Computed values

* N4 Ti5 Zr1 (C2/m, monoclinic): r²SCAN crystal density 5.39 g/cc, energy relative to competing phases 85 meV per atom, E_coh 6.41 eV/atom, electronic density of states at the Fermi level N(EF) 0.50 per eV per atom
* Ruddlesden–Popper Sr₃Sn₂O₇ (Cmc2₁, orthorhombic): r²SCAN crystal density 5.96 g/cc, energy relative to competing phases 0 meV per atom, E_coh 5.23 eV/atom
* Cd2 S3 Zn1 (Imm2, orthorhombic): r²SCAN+rVV10 crystal density 4.66 g/cc, energy relative to competing phases 11 meV per atom, E_coh 3.09 eV/atom
* Ga1 S6 Sm3 (Cmc2₁, orthorhombic): r²SCAN crystal density 4.91 g/cc, energy relative to competing phases -15 meV per atom